Task: estimate the DD-r2SCAN result for La on Zr's site next to N on O's site in HfZrO4 [Pc] (an ordered alloy, in its lowest form at each charge) (remark: the supercell may bias an open shell's anisotropy; not checked against measurements).
Answer: lowest principal value of the force dipole tensor at defect charge q = +1, Fermi level at the top of the valence band (positive when it dilates the crystal) 18.2 eV, middle principal elastic dipole moment at charge +1, Fermi level at VBM (sign convention: positive expands the crystal) 23.0 eV and most positive principal value of the elastic dipole tensor for charge state +1, Fermi level pinned at the VBM (positive for an expansive defect) 31.4 eV

Q: What does HSE06 give for selenium at the oxygen position in B4 zinc oxide (charge-state-specific ground-state geometry) (remark: not checked against measurements)?
A: The minimum principal component of the elastic dipole tensor for q = 0 (positive = expansive) is 14.3 eV, the median of the three elastic dipole tensor eigenvalues for the defect with charge 0 (positive when the crystal tends to expand) is 14.3 eV and the highest principal component of the elastic dipole tensor, P_max (charge state 0, positive for expansion of the host) is 14.6 eV.

Task: estimate the HSE06 result for a complex of silicon at the aluminum position and zinc at the aluminum position in wurtzite aluminum nitride (charge-state-specific ground-state geometry) (remark: not checked against measurements).
Answer: minimum principal component of the elastic dipole tensor for q = 0 (positive = expansive) -0.7 eV, median of the three elastic dipole tensor eigenvalues for the defect with charge 0 (positive when the crystal tends to expand) 0.6 eV and highest principal component of the elastic dipole tensor, P_max (charge state 0, positive for expansion of the host) 0.9 eV

Task: estimate the DD-r2SCAN result for a complex of lanthanum at the hafnium position and an oxygen vacancy in monoclinic hafnium oxide (charge-state-specific ground-state geometry) (remark: not checked against measurements).
Answer: lowest principal value of the force dipole tensor at defect charge q = +1, Fermi level at the top of the valence band (positive when it dilates the crystal) 4.9 eV, middle principal elastic dipole moment at charge +1, Fermi level at VBM (sign convention: positive expands the crystal) 12.6 eV and most positive principal value of the elastic dipole tensor for charge state +1, Fermi level pinned at the VBM (positive for an expansive defect) 17.4 eV

Q: What does r²SCAN give for a complex of aluminum at the yttrium position and an oxygen vacancy in bixbyite yttrium oxide (charge-state-specific ground-state geometry) (remark: not checked against measurements)?
A: The lowest principal value of the force dipole tensor at defect charge q = +2, Fermi level at the top of the valence band (positive when it dilates the crystal) is -17.8 eV, the middle principal elastic dipole moment at charge +2, Fermi level at VBM (sign convention: positive expands the crystal) is -8.4 eV and the most positive principal value of the elastic dipole tensor for charge state +2, Fermi level pinned at the VBM (positive for an expansive defect) is -7.7 eV.

Task: estimate the DD-r2SCAN result for a complex of a silicon-on-carbon antisite and titanium at the silicon position in 4H-silicon carbide (charge-state-specific ground-state geometry) (remark: not checked against measurements).
Answer: lowest principal value of the force dipole tensor at defect charge q = +1, Fermi level at the top of the valence band (positive when it dilates the crystal) 5.3 eV, middle principal elastic dipole moment at charge +1, Fermi level at VBM (sign convention: positive expands the crystal) 37.2 eV and most positive principal value of the elastic dipole tensor for charge state +1, Fermi level pinned at the VBM (positive for an expansive defect) 37.2 eV

Q: What does HSE06 give for Mg on Sc's site next to N on O's site in cubic Sc2O3 [Ia-3] (in its lowest form at each charge) (remark: the supercell may bias an open shell's anisotropy; not checked against measurements)?
A: The lowest principal value of the force dipole tensor at defect charge q = +1, Fermi level at the top of the valence band (positive when it dilates the crystal) is -4.9 eV, the middle principal elastic dipole moment at charge +1, Fermi level at VBM (sign convention: positive expands the crystal) is 4.0 eV and the most positive principal value of the elastic dipole tensor for charge state +1, Fermi level pinned at the VBM (positive for an expansive defect) is 6.2 eV.

Task: estimate the DD-r2SCAN result for In on Al's site in α-Al2O3 [R-3c] (in its lowest form at each charge) (remark: not checked against measurements).
Answer: minimum principal component of the elastic dipole tensor for q = 0 (positive = expansive) 14.4 eV, median of the three elastic dipole tensor eigenvalues for the defect with charge 0 (positive when the crystal tends to expand) 18.7 eV and highest principal component of the elastic dipole tensor, P_max (charge state 0, positive for expansion of the host) 18.7 eV

Task: estimate the HSE06 result for Sb on Si's site next to Te on Si's site in diamond cubic Si [Fd-3m] (in its lowest form at each charge).
Answer: minimum principal component of the elastic dipole tensor for q = 0 (positive = expansive) 11.7 eV, median of the three elastic dipole tensor eigenvalues for the defect with charge 0 (positive when the crystal tends to expand) 11.7 eV and highest principal component of the elastic dipole tensor, P_max (charge state 0, positive for expansion of the host) 16.2 eV

Task: estimate the HSE06 result for a complex of carbon at the arsenic position and sulfur at the arsenic position in zinc-blende gallium arsenide (charge-state-specific ground-state geometry).
Answer: minimum principal component of the elastic dipole tensor for q = 0 (positive = expansive) -14.5 eV, median of the three elastic dipole tensor eigenvalues for the defect with charge 0 (positive when the crystal tends to expand) -14.4 eV and highest principal component of the elastic dipole tensor, P_max (charge state 0, positive for expansion of the host) -12.3 eV